Formula; Symmetry; Case; Functional; HSE06 migration barrier of interstitial H along the lowest-energy path [eV]
calcite-type VBO3; R-3c; -; HSE06 (on a learned potential's structures, which DFT didn't relax again where its forces were small, with any size correction from that potential's own relaxations, and in HSE06's lattice); 0.846
huanzalaite (MgWO₄); -; -; HSE06 (on a learned potential's structures, which DFT didn't relax again where its forces were small, with any size correction from that potential's own relaxations, and in HSE06's lattice); 0.988
Gd₂Si₂O₇; P2₁/c; ion: H, by: interstitial, directions: 1; a search for hops corrected in HSE06 (with a learned potential, which alone relaxed some or all structures); 1.06
CrV₂O₅; Cc; ion: H, by: interstitial, directions: 1; a search for hops corrected in HSE06 (with a learned potential, which alone relaxed some or all structures); 1.333
FeTiO3; Cc; -; a search for hops corrected in HSE06 (with a learned potential, which alone relaxed some or all structures); 0.471
thortveitite-type In₂Ge₂O₇; C2/m; -; HSE06 (on a learned potential's structures, which DFT didn't relax again where its forces were small, with any size correction from that potential's own relaxations, and in HSE06's lattice); 0.581